Simulation summary

We ran r²SCAN ΔSCF on r²SCAN+rVV10 geometries on a surface Ag atom (bonded to 9 Ag, and to Cl of the adsorbate; level with the adsorbate-free surface's top heavy atom; one of 3 alike) beside the adsorbed product of the step MoO2Cl2 → MoO2Cl* + Cl* on clean (111) surface of silver (coverage 0.87 per nm²) (remark: its lab check passed, but had no case like this; the product may have lower forms) and found that its EB(Ag 3d5/2) (EF = 0, calibrated to one experimental line) is 368.07 eV, its Ag 3d5/2 chemical shift referenced to the substrate's own Ag 3d5/2 line is -0.24 eV, its initial-state contribution to the substrate-referenced silver 3d5/2 binding-energy shift is -0.38 eV and its final-state relaxation term in BE(Ag 3d5/2) − BE(substrate Ag 3d5/2) is 0.14 eV.